We ran r²SCAN + spin-orbit coupling on K3CdB5O10 (P21/c) and found that its valence spin splitting is 0.00 meV, its valence spin splitting coefficient α is 0.00 eV Å, its conduction spin splitting is 0.00 meV and its conduction spin splitting coefficient α is 0.00 eV Å.
We ran DFT (r2SCAN) on ordered Ba₀.₅Sr₀.₅GaSi (P6₃/mmc) and found that its interband ε2 (3 eV) is 11 and its interband ε2 (5 eV) is 6.7.
When Pd₃V₂S₈ (P-3m1) is calculated with hybrid DFT (HSE06), the calculated band gap is 1.72 eV.
When KPaOS₂ (P4/mmm) is calculated with r²SCAN shifted to the HSE06 gap, the refractive index at long wavelengths is 2.33, the electronic permittivity is 5.43, the refractive index at 589 nm is 2.58, the birefringence at long wavelengths is 0.395, the birefringence at 589 nm is 0.634 and the onset of direct absorption at 1 per μm is 2.45 eV.